Rh4TiAl5 (space group P4/mmm) by DFT-PBEsol → single-crystal elastic constant C33 226.2 GPa, single-crystal elastic constant C44 121.5 GPa, Voigt-Reuss-Hill Poisson ratio ν$_{VRH}$ 0.275, longitudinal sound speed in the polycrystalline material 6.536 km/s, speed of sound (shear waves, polycrystal) 3.639 km/s, Debye temperature from elastic constants 504.4 K
Pb2AlTaO6 (space group Fm-3m) by SevenNet-l3i5 (machine-learned potential) → G$_H$ 83.34 GPa, aggregate Young's modulus Y (VRH) 216.1 GPa, single-crystal elastic constant C11 263.6 GPa, single-crystal elastic constant C12 133.9 GPa, single-crystal elastic constant C44 98.60 GPa, Voigt-Reuss-Hill Poisson ratio ν$_{VRH}$ 0.297
magnesium gallium selenide (MgGa$_2$Se$_4$) (space group I-4) by MS1 → volume per atom 25.9 Å3/atom
Pb5Se4Te (space group I4/mmm) by DFT-r2SCAN → enthalpy of formation -0.63 eV atom⁻¹